the gas-phase ligand exchange WO(C2H5)F3 + Zn(C2H5)2 → WO(C2H5)2F2 + Zn(C2H5)F | r2SCAN-D4//ωB97X-D3(BJ) (remark: not checked against measurements; the saddle lies below the separated products) | enthalpic barrier at 298 K from infinitely separated reactants along the singlet reaction path -9.2 kJ mol⁻¹
amorphous In-Ga-Zn oxide (In:Ga:Zn = 3:1:1), In atom (bonded to 5 O; to 6 O without the defect; 2.51 Å from the defect) at an O vacancy with one H 3.4 Å away (charge -1; as H on metal; the missing O was bonded to 2 In, 1 Ga and 1 Zn; the metals nearest to the vacant site are In at 1.9 Å, In at 1.9 Å, In at 2.5 Å, Zn at 2.5 Å and Ga at 3.3 Å) | r²SCAN (remark: not checked against measurements; a learned potential made the glass; metals trap two of the electrons, and in HSE06 such forms are almost never as stable as charge +1; without the cell's charged background, about 0.2 eV higher per unit of positive charge; with the core hole its sign may differ) | In 1s binding energy shift without final-state effects, relative to the In average in the defect-free film -0.04 eV | change in the atom's initial-state In 1s binding energy on introducing the defect -0.19 eV
wurtzite AlN in P63mc, Li on Al's site next to O on N's site, charge 0, spin 1/2, about Cs symmetry, nucleus: N with 3 Al at 1.82 to 1.85 Å and 1 Li at 1.92 Å, 3.31 Å from the atom with the most spin, mean of 2 alike | DD-PBE0 on HSE06 geometries | isotropic hyperfine parameter A_iso of ¹⁴N 3.59 MHz | ¹⁴N dipolar HFCC A_dip (A∥ = A_iso + 2A_dip) 2.35 MHz | spin density integrated over the atom's Voronoi cell 0.043 electrons
3C-SiC, Cu substitutional on Si, 3C polytype, charge -1, spin 1, about C3v symmetry, nucleus: C with 4 Si at 1.87 to 1.90 Å, 4.8 Å from the atom with the most spin, mean of 3 alike | PBEsol on HSE06 geometries | ¹³C Fermi contact term a 1.92 MHz | dipolar ¹³C hyperfine coupling constant T (A∥ = a_iso + 2T) 1.22 MHz | spin density integrated over the atom's Voronoi cell 0.020 electrons
aqueous-phase acidic Si–Cl hydrolysis with H3O⁺ in a Si(SiH3)3–Cl cluster representing silicon after halogen etching, explicit solvation by 2 further H2O, 1 mol dm⁻³ etchant, by an associative mechanism | DLPNO-CCSD(T)/CBS//B3LYP-D4 plus ωB97M-V/SMD solvation (remark: this method missed its lab check; rough, as its top isn't a saddle; probably too high, as the hydronium must stay beside the bond) | Gibbs free energy barrier at 25 °C (largest rise from the reactants or any preceding minimum) 92.0 kJ mol⁻¹ | per-bond log10 TST rate (rate in s⁻¹) for 1 M etchant at T = 25 °C -3.3
Mg/Zr co-substituted Al0.75Sc0.25N in the layered hexagonal phase, kept flat, with cation-site fractions of 8.33% and 8.33%, respectively, 0 GPa, Al28Sc12Zr4Mg4N48 quasirandom supercell, single configuration | PBEsol (remark: the same calculation in HSE06 missed its lab check) | theoretical band gap E_g (counting any defect levels) 1.33 eV
amorphous In-Ga-Zn oxide (In:Ga:Zn = 1:3:2), O atom (bonded to 1 In and 2 Ga at 1.84 to 2.18 Å), defect-free, quenched sample 6 | r2SCAN with semicore states (remark: such values missed their lab check; a learned potential made the glass) | ¹⁷O NMR quadrupolar coupling parameter C_Q -3.64 MHz
gaseous SiI2(CH3)(N(CH3)2) | ωB97X-D3(BJ) | μ_tot 2.74 D
tin adatom on copper (110) | r2SCAN+rVV10 | shortest interatomic distance to Cu at the equilibrium adsorption site (lowest in energy) 2.63 Å | height h at the preferred adsorption site, above the top atom of the clean surface 1.45 Å | Bader charge at the most stable site 0.23 e | adatom local spin magnetic moment, magnitude, by Hirshfeld analysis at the energetically most favorable site 0.00 Bohr magnetons
t-phase ZrO2 (space group P42/nmc) with 6.25 cation% Mg and 6.25 cation% Mo, 0 GPa, Zr28Mg2Mo2O64 quasirandom supercell, single configuration | r2SCAN+rVV10 (remark: the tetragonal cell is distorted, and is tetragonal only on average; the cell is held, and may deform if free) | mean Born charge of magnesium 2.34 e | mean Born charge of zirconium 5.44 e | mean Born charge of molybdenum 5.93 e | mean Born charge of oxygen -2.64 e
CH3CHOH adsorbed on the Ir(111) surface precovered with 7.8 × 10^14 Cl atoms/cm², simulation cell of 1.03 nm² in the surface plane | r2SCAN+rVV10//rev-vdW-DF2 (remark: the same calculation in rev-vdW-DF2 missed its lab check on clean surfaces; the search may have missed a lower arrangement of the layer) | formation energy referenced to gas-phase CH4, H2O and H2 2.00 eV | change in E_ads with respect to the pristine surface (positive = less strongly bound) 0.89 eV
amorphous In-Ga-Zn oxide (In:Ga:Zn = 1:3:6), In atom (bonded to 5 O at 2.12 to 2.23 Å), defect-free, quenched sample 6 | LAK on r2SCAN geometries (remark: such values missed their lab check, which had only other elements; a learned potential made the glass) | C_Q(¹¹⁵In) 189 MHz
AlCl2I* → AlClI* + Cl* on η2-CuAl(001) (Al/Cu-terminated, axis convention b < c < a) | harmonic transition-state theory on rev-vdW-DF2 (remark: this method missed its lab check on barriers; the saddle is mainly another motion than the bond's breaking) | lg(k_fwd/s⁻¹) at 200 °C 8.7 | lg(k_fwd/s⁻¹) at 300 °C 9.5 | lg(k_fwd/s⁻¹) at 400 °C 10.1 | log10 of the reverse rate coefficient in s⁻¹ per surface site at 300 °C, for unit coverages of the reacting species 9.5 | log10 of the reactive sticking probability at 300 °C 0.0
reaction Co(acac)2* → Co(CH3C(O)CHC(CH2)O)(acac)* + H* on Co/Si-terminated CoSi(100) precovered with 3.8 I per nm², 1.56 nm² cell, acac: acetylacetonate | harmonic transition-state theory on r2SCAN+rVV10//rev-vdW-DF2 (remark: the same calculation in rev-vdW-DF2 missed its lab check on clean surfaces' barriers; the barrier may be too high, as the path starts above the reactants' lowest state; the search may have missed a lower arrangement of the layer; the slab's lower magnetic state isn't used; may be too fast, as any rise to the separated fragments isn't counted; may be bound too weakly, as this method favours another spin) | log10 of the probability of reaction per impinging gas molecule at 300 °C, provided the layer does not block it -0.2
MgO in Fm-3m, N–Ga defect pair (N_O–Ga_Mg), q = +1, S = 1/2, approximately C_2v symmetry | PBEsol on HSE06 geometries | spin population summed over all Ga atoms -0.01 electrons | spin population summed over all Mg atoms 0.05 electrons | spin population summed over all N atoms 0.67 electrons | spin population summed over all O atoms 0.29 electrons
Si on Ga's site with added H near the interface of Al2SiO5 on GaN(0001), depth 3.5 Å in the GaN, Ga-polar (0001) face against Al2SiO5, interface 1 | TASK (remark: one site in one model; shallow levels aren't counted; the passivant doesn't stay bonded at the defect) | stable charge state q at E_F = E_V (GaN) 2 e | lowest-energy charge state with the Fermi level at the GaN CBM 0.00 e
LiTaO3 in R3c, LiNbO3 prototype, isotropic in-plane tensile strain in (11-20), out-of-plane dimension relaxed | r²SCAN (remark: past the first instability in r2SCAN) | separation of the lithium–oxygen neighbours most extended by the load when biaxially strained by 8% 2.575 Å | separation of the lithium–oxygen neighbours most extended by the load when biaxially strained by 10% 2.810 Å | separation of the lithium–oxygen neighbours most extended by the load when biaxially strained by 12% 2.982 Å | separation of the lithium–oxygen neighbours most extended by the load when biaxially strained by 14% 3.132 Å | separation of the lithium–oxygen neighbours most extended by the load when biaxially strained by 15.2% 3.210 Å | separation of the lithium–oxygen neighbours most extended by the load when biaxially strained by 16% 3.278 Å
cubic GaP, diffusion of the Sn_Ga-V_Ga complex, path: the lowest for long-range travel, charge -2 | HSE06 (remark: a rival form or path lies close; not checked against measurements) | migration volume ΔV_m = ∂E_m/∂P 0.8 Å^3 | dE_m/dε for in-plane biaxial strain, (001) plane (ε > 0 in tension, min. over orientations) -75 meV/% | highest slope of migration energy vs. tensile biaxial strain in the (001) plane among hop orientations 89 meV/% | lower limit over orientations of the slope of hopping barrier versus tensile strain, uniaxial loading along [110] -38 meV/% | max. dE_m/dε over orientations (uniaxial stress ∥ [110], tensile ε > 0) 61 meV/%
a shorted capacitor of wurtzite Al0.67Sc0.33N (0001) on Pt(111) and under Au(111), 8 cation planes thick, ordered alloy with zigzag chains of the rarer cation, fcc Pt and fcc Au strained to fit the film, abrupt single-domain model, polarized toward the top interface, at the interface that the polarization points away from | r2SCAN+rVV10 (remark: not checked against measurements) | number of contacts from film Al to electrode Pt, normalized by interface area 21.7 per nm² | d_min(Al_film–Pt_electrode) 3.01 Å | ⟨d⟩ of Al(film)–Pt(electrode) contacts 3.04 Å
monoclinic ZrO2 in P21/c, Al on Zr's site next to Ge on Zr's site, charge 0, spin 1/2, about C1 symmetry, nucleus: Zr with 7 O at 2.03 to 2.29 Å, 2.21 Å from the atom with the most spin | PBEsol on HSE06 geometries (remark: a lower, rearranged state exists; the isotropic part lacks core polarization) | Zr-91 spin-dipolar hyperfine constant A_dip (A∥ = A_iso + 2A_dip) -0.97 MHz
amorphous Ga-Zn oxide (Ga:Zn = 1:5), Zn atom (bonded to 4 O; 3.47 Å from the defect) at an O vacancy holding two H (charge 0; as two H on metals; the missing O was bonded to 1 Ga and 3 Zn; nearest metals Ga at 1.8 Å, Zn at 2.0 Å, Zn at 2.7 Å, Zn at 2.8 Å and Zn at 3.1 Å) | LAK on r2SCAN geometries (remark: such values missed their lab check; a learned potential made the glass) | C_Q (e²qQ/h) of ⁶⁷Zn 18.2 MHz
gaseous GeMe3(tBu), name: (tert-butyl)trimethylgermane | binary-encounter-Bethe (BEB) theory on G0W0 levels//ωB97X-D3(BJ) (remark: not checked against measurements) | 10 eV total electron ionisation (EI) cross-section 0.110 Å² | 12 eV total electron ionisation (EI) cross-section 0.904 Å² | 15 eV total electron ionisation (EI) cross-section 3.41 Å² | 20 eV total electron ionisation (EI) cross-section 9.57 Å² | 30 eV total electron ionisation (EI) cross-section 18.1 Å² | 50 eV total electron ionisation (EI) cross-section 24.5 Å²
Ru in place of one Al atom in the top plane of the Al/Ru-terminated RuAl(110) surface | rev-vdW-DF2 (remark: this method missed its lab check on pure metals; reference state: magnetic, but relaxed without spin) | segregation energy relative to the equivalent site 4.2 Å below the surface (negative if this site is favored) -0.03 eV
gas-phase intermediate on the protolysis route from Ta(NH2)Br4 + NH3 to Ta(NH2)2Br3 + HBr, singlet state, with the old H-N and the new Ta-N as its only reacting bonds | ωB97X-D3(BJ) | length of the Ta–Br bond that is cleaved in the reaction 4.14 Å | MBO(Ta–Br) for the bond broken during the reaction 0.08 | length of the H–N bond that is cleaved in the reaction 1.06 Å | MBO(H–N) for the bond broken during the reaction 0.84 | r_Ta–N (bond formed during the reaction) 2.24 Å | Mayer bond order (MBO) of the Ta–N bond created during the reaction 0.57